1. BiSbSeTe₂ (R3m, rhombohedral): PET-MAD-S 1.6+D3(BJ) (machine-learned potential) bulk modulus K 32 GPa